Computed values

formula & symmetry & case & theory & remark & result & lab value \\
\hline
TiSiO₄ & F4̄3m, no. 216 & neutral titanium monovacancy, 24 atoms/cell & r²SCAN & - & net spin magnetic moment per cell 4 Bohr magnetons; largest atomic spin magnetic moment 0.716 Bohr magnetons & - \\
Zn3GaBN4 & Cc & - & PET-OMAD-S+D3(BJ) (machine-learned potential) & - & bulk modulus B_0 92 GPa & - \\
GeSe & - & atomically thin sheet & DFT-LDA & - & ionisation energy 4.80 eV & - \\
Ta5VN6 & P-6 & - & GGA-PBEsol & - & volume 10.9 Å3/atom & - \\
Hf₃SnSe₂S₆ & - & neutral selenium antisite on the sulfur site (next to 2 Hf and 1 Sn) in a sheet, 36 atoms/cell & GGA-PBEsol & - & ionisation energy 6.17 eV & - \\
Ga₃Al₂Sb₅ & R3m, no. 160 & - & LAK & doubtful: it includes the strain energy of another functional's geometry & E_form -0.25 eV/atom & - \\
In₄PAs₂Sb & P3m1, no. 156 & tin substituting for phosphorus, site fraction 1/4 & PET-MAD-S 1.6 (machine-learned potential) & - & substitution energy 1.22 eV & - \\
MnCoGe & P63/mmc & - & GGA-PBEsol & - & volume 11.7 Å3/atom & - \\
SnGeSeTe & P4mm & (110) surface, 8.9 Å film & GGA-PBE & - & theoretical band gap 0.48 eV & - \\
trigonal Mg₃Bi₂ & - & (112̄0) surface, 4.7 Å slab & GGA-PBE & - & avg. NN distance r_NN 2.916 Å; film thickness measured between the outermost atomic centers 3.031 Å; closest atom–atom distance 2.909 Å & - \\
Cd4ZnSeS4 & Cm & - & GGA-PBEsol & - & volume 24.0 Å3/atom & - \\
TaMoO₄ & Pm, no. 6 & atomically thin sheet, thickness 1 layer & rSCAN & doubtful: it includes the strain energy of another functional's geometry & E_form -2.26 eV/atom & - \\
Ca₄PBiO & I4mm, no. 107 & neutral phosphorus self-interstitial, relative to the pure elements, supercell of 35 atoms & GGA-PBE & - & E_form 0.91 eV & - \\
Mo₃Al₈ & C2/m, no. 12 & - & GGA-PBEsol & - & DOS within ~0.4 eV of E_F 0.199 states/eV per atom & - \\
In2Al3P4As & Imm2 & - & PET-OMat-S (machine-learned potential) & without LO-TO splitting & highest-frequency Γ mode without LO–TO splitting 424 cm^-1 & - \\
TiNbSi₄ & Amm2, no. 38 & - & GGA-PBEsol & - & DOS within ~0.4 eV of E_F 0.399 states/eV per atom & - \\
Cd₅SSe₄ & R3m, no. 160 & (112̄0) surface, 6.5 Å slab & RPBE & doubtful: it includes the strain energy of another functional's geometry & surface energy per unit area 0.26 J/m2 & - \\
Sc₂InN₃ & Immm, no. 71 & - & GGA-PBE & doubtful: it includes the strain energy of another functional's geometry & E_form -1.12 eV/atom & - \\
wurtzite CdO & - & (101̄0) surface, 15.5 Å slab & PBE+D2 & doubtful: the gap is so narrow that the bands may be crossed or inverted & theoretical band gap 0.13 eV & bulk CdO (Fm-3m): optical gap = 2.1 eV (mostly optical data, may exceed electronic gap) \\
TiWAsP & Imm2, no. 44 & (010) surface, 8.3 Å slab & GGA-PBEsol & - & avg. NN distance r_NN 2.437 Å; film thickness measured between the outermost atomic centers 7.064 Å; closest atom–atom distance 2.313 Å & - \\
MoReSe4 & Cm & sheet, 2 layers & PBE+D3(BJ) & - & DOS within ~0.2 eV of E_F 0.425 states/eV per atom & - \\
InBP₂ & R3m, no. 160 & - & GGA-PBEsol & - & E_form 0.14 eV/atom & - \\
TiNiCd & P-62m & Au substituting for Ni (next to 3 Cd, 2 Ni and 6 Ti), 16.7% Au & DFT-LDA & - & DOS within ~0.4 eV of E_F 0.881 states/eV per atom & - \\
L11 NiCu & R-3m & neutral Cu vacancy, 32-atom cell, Cu-rich & MACE-MPA-0 (machine-learned potential) & - & E_form 1.26 eV & - \\
Zr₄Nb₂C₃N₃ & P3̄m1, no. 164 & phosphorus substituting for carbon (next to 6 Zr), with 11.1% phosphorus & LDA (VWN) & - & DOS within ~0.4 eV of E_F 0.303 states/eV per atom & - \\
HgCdTe₂ & P4̄m2, no. 115 & - & r²SCAN & - & volume 35.4 Å3/atom & - \\
orthorhombic PdGe & - & (100) surface, 8.6 Å slab & GGA-PBE & - & DOS within ~0.2 eV of E_F 0.377 states/eV per atom & - \\
Sb₄SeSTe₄ & - & atomically thin sheet & HSE & doubtful & CBM depth below vacuum 4.60 eV & - \\
Sn₂S₃Se & Cm, no. 8 & - & r2SCAN+D3(BJ) & - & directionally averaged hole effective mass (harmonic mean) 0.600 m0 & - \\
SnSiC₂ & P3m1, no. 156 & neutral carbon monovacancy (next to 1 Si and 3 Sn), relative to the pure elements, supercell of 36 atoms & GGA-PBEsol & - & E_form 1.02 eV & - \\
GeSi₂N₄ & Pm, no. 6 & - & GGA-PBE & - & a-axis lattice constant 7.807 Å; lattice constant b 2.987 Å; lattice parameter c 7.818 Å; crystal density 3.879 g/cm3; avg. NN distance r_NN 1.764 Å; β (conventional cell) 119.8 degrees & - \\
ZnSiN2 & R3m & (11-20) surface, 6.2 Å film & GGA-PBE & - & ionisation energy 5.64 eV & - \\